First-principles data

Within DFT-r2SCAN, tetragonal NdCrAsO (P4/nmm, tetragonal) is found to have a formation energy of -1.97 eV per atom. KBa4Sb3O (I4/mcm) was studied in r2SCAN+rVV10, where its formation energy equals -1.58 eV per atom. Within DFT-r2SCAN, tetragonal BaCaSiO4 (I-4, tetragonal) is found to have a formation energy of -3.07 eV per atom. tetragonal Mn2Co4SiB (P4/mmm, tetragonal) was studied in DFT-r2SCAN, where its formation energy equals -0.19 eV per atom. Within r2SCAN+U, rhombohedral Cr3WO6 (R-3, rhombohedral) is found to have a formation energy of -2.10 eV per atom. tetragonal Sr3AlO4F (I4/mcm, tetragonal) was studied in DFT-r2SCAN, where its formation energy equals -3.35 eV per atom. tetragonal CuNi3O4 (P4/nmm, tetragonal) was studied in DFT-r2SCAN, where its formation energy equals -1.01 eV per atom. Within r2SCAN+U, rhombohedral iron(III) fluoride (FeF3) (R32, rhombohedral) is found to have a formation energy of -2.63 eV per atom. As measured, FeF3 (trigonal, R-3c) has a formation enthalpy of -1042 kJ/mol, or -2.7 eV/atom. Within DFT-r2SCAN, Li3Co5Fe2Se10 (P-4m2) is found to have a formation energy of -0.54 eV per atom. Within DFT-r2SCAN, tetragonal Mg2NiCo2Se5 (P-4m2, tetragonal) is found to have a formation energy of -0.68 eV per atom. Within DFT-r2SCAN, CrNi3Cu2Al4 (P4/mmm) is found to have a formation energy of -0.44 eV per atom. Within DFT-r2SCAN, tetragonal BaMgGeO4 (I-4, tetragonal) is found to have a formation energy of -2.57 eV per atom. Within DFT-PBE, tetragonal LaMn2Si2 (I4/mmm, tetragonal) is found to have a formation energy of -0.53 eV per atom. Within DFT-r2SCAN, Cs3MoO3F3 (R3) is found to have a formation energy of -2.66 eV per atom. zb-manganese arsenide was studied in DFT-r2SCAN, where its formation energy equals -0.17 eV per atom. Experiment gives MnAs (P63/mmc) a formation enthalpy of -13.7 kcal/mol, or -0.297 eV/atom (298 K). Within DFT-r2SCAN, calcite-type aluminum orthoborate is found to have a formation energy of -2.96 eV per atom. tetragonal MnBiAsO (P4/nmm, tetragonal) was studied in r2SCAN+rVV10, where its formation energy equals -0.74 eV per atom. SrFe2As2 (P2/c) was studied in DFT-r2SCAN, where its formation energy equals -0.56 eV per atom.